OH-terminated α-quartz SiO₂(0001) (geminal silanols, 9.7 OH/nm²), etch step (*O)SiF3 + COF2(g) → *OCOF + SiF4(g) (COF2 breaking the last Si-O back bond; once the site has reacted with 1 HF), 1.44 nm² surface cell by r2SCAN+rVV10 (remark: this method missed its lab check on barriers) -> Ea (from the adsorbed state) 2.68 eV, saddle-point energy relative to the separated-reactant asymptote 2.37 eV, reverse barrier height measured from the adsorbed product state 2.61 eV